Computed values

Crystal	Case	Theory	Bond angle H-O-O [degrees]
α-quartz SiO2	O–H complex (O_i–H_i), charge +1, C1 symmetry, atom: the defect's O, with 1 H and 1 O as neighbours	r²SCAN	103